DFT results

Pd<sub>5</sub>Ti<sub>3</sub> (space group P4/mmm), point defect Ta<sub>Ti</sub> (next to 9 Pd and 5 Ti), 1 in every 12 substituted | DFT-PBEsol | substitution energy 0.82 eV